DFT results

| Crystal | Space group | System | Method | Remark | Result |
|---|---|---|---|---|---|
| TiN(111), with a full layer of NH in the places of the next N | - | band of the bend of NH bonded to three Ti (mixed with the skeletal bend at NH bonded to three Ti; the 3rd highest in wavenumber of 3 such; 17 modes per cell), 0.9 nm² cell | DFT (PBEsol) | not checked against measurements; an idealized termination | infrared intensity (per cell, field normal to the surface) 0.1 km/mol |
| 4-layer stack of BN in Ab Ca Ac Cb stacking | - | stacking listed bottom to top, anions in uppercase | rev-vdW-DF2 | not checked against measurements | valence band maximum relative to the vacuum above -5.922 eV; conduction band minimum relative to the vacuum above -1.613 eV |
| gaseous Mg(OH)(OiPr) | - | name: hydroxo(isopropoxo)magnesium | PBE0-D3(BJ)//ωB97X-D3(BJ) | not checked against measurements | vertical ionization energy 9.12 eV; adiabatic ionization energy 8.73 eV; adiabatic electron affinity 0.51 eV; anion vertical detachment energy 1.27 eV |
| hcp Ru(11-20) under a thin melt-quenched Ta layer | - | layer of 26 atoms per nm², mean of 2 samples, 80 Å² surface cell | PBEsol + Boltzmann transport | the same calculation in r2SCAN missed its lab check; a learned potential made the layer; so thin a layer can crystallize, which makes the result depend on the cell | diffuseness 1 - p of electron scattering (share of drift momentum lost, 0 if specular) 0.525; added resistivity times thickness per surface of a thick film (averaged over current directions) 4.06 μΩ cm nm; added resistivity times thickness per surface of a thick film (current along [0001]) 2.54 μΩ cm nm; added resistivity times thickness per surface of a thick film (current along [1-100]) 5.59 μΩ cm nm |
| 4H-silicon carbide | P63mc | carbon-site vacancy paired with an oxygen dopant on a carbon site, 4H polytype, charge -1, spin 1/2, on the hexagonal site of C and the quasi-cubic site of C, about Cs symmetry, nucleus: C with 4 Si at 1.84 to 2.19 Å, 2.19 Å from the atom with the most spin, mean of 2 alike | DD-PBE0 on HSE06 geometries | - | isotropic ¹³C hyperfine coupling a 64.8 MHz; axial ¹³C hyperfine coupling b (A∥ = a + 2b) 4.53 MHz; net spin on the atom (in its Voronoi cell) 0.063 electrons |
| bare copper(111) | - | reaction [C8H17S]* + HfCp(NMe2)3 → NMe2* + [C8H17S]Hf(C5H5)(NMe2)2 (HfCp(NMe2)3 = (cyclopentadienyl)tris(dimethylamido)hafnium) at a full inhibitor layer of 1-octanethiol (bound by OctSH → C8H17S* + ½ H2; 6.1 per nm²), less one molecule per cell,, simulation cell cross-section 1.48 nm² | optB88-vdW//r²SCAN+rVV10 | not checked against measurements; a lower path may exist; from a constrained structure, not a true saddle | transition-state energy (relative to the separated reactants) 5.77 eV; activation barrier (from the adsorbed state) 6.58 eV |
| missing O atom near the interface of amorphous SiO2 with amorphous InGaZnO4 | - | with the Fermi level at the a-InGaZnO4 VBM and O2 molecules as reference state, 4.3 Å into a-SiO2 from interface 2, 2 silicon neighbors | HSE06 hybrid DFT | one site in one model; not checked against measurements | formation energy (charge 0) 5.31 eV |
| O vacancy next to 2 substitutional N on 2 neighboring O sites, near the interface of amorphous Al2O3 on amorphous InGaZnO4 | - | 2.0 Å from interface 1 on the amorphous Al2O3 side | r2SCAN meta-GGA | one site in one model; the glass itself may hold the carrier; includes a wider rearrangement of the stack; the same calculation in HSE06 missed its lab check | transition level above valence band of amorphous InGaZnO4 (+3/+1) 0.72 eV |